Within SevenNet-l3i5 (machine-learned potential), cubic BaIr2 (P4332) is found to have a heat of formation of -0.11 eV/atom.

The (110) surface of Ta4Ir5Zn (P4/mmm) (8.1 Å film) was studied in DFT (PBEsol), where its surface energy equals 2.98 J m-2.

cubic Ca8Rh (Fm-3m) was studied in PET-OMat-S (machine-learned potential), where its bulk modulus equals 18 GPa.

A neutral native Cs interstitial in orthorhombic AuBiCs2 (Cmcm) (supercell size: 32 atoms) was studied in r2SCAN meta-GGA, where its maximum host-atom displacement equals 1.034 angstrom.